DFT results

According to r2SCAN, a (20-1)-oriented La$_{2}$IrGe surface (P2$_{1}$/m, no. 11) has a work function φ of 2.75 eV.